DFT results

## orthorhombic HfZrTi6Si8 [Cmmm, no. 65]
GGA-PBEsol results
remark: doubtful: the cell and its end members may not have kept one structure
ΔH_mix relative to HfTi3Si4 (Pmmm) and ZrTi3Si4 (Pmmm): 0.075 meV atom⁻¹